Calculated properties

DFT (r2SCAN) gives monoclinic WMn2P12 (C2/c) a density ρ of 5.10 g/cm3, a ΔE vs. competing phases of 5 meV/atom and a cohesive energy per atom of 3.99 eV per atom.
DFT (r2SCAN) gives tetragonal CuZn2GaS4 (I-42m) a density ρ of 4.27 g/cm3, a ΔE vs. competing phases of 3 meV/atom and a cohesive energy per atom of 3.53 eV per atom.